Computed values

We ran GGA-PBEsol on Ag substituting for Si (site 1 of 3) in SnSi3O8 (Pmmm) (1 in 9) and found that its net spin magnetization integrated over the cell is 1 Bohr magnetons and its highest spin moment of any atom is 0.344 Bohr magnetons.